When GaPbAg$_{2}$La$_{4}$ (space group R$\bar{3}$m) is calculated with PBEsol, the average volume per atom is 27.4 Å^3/atom.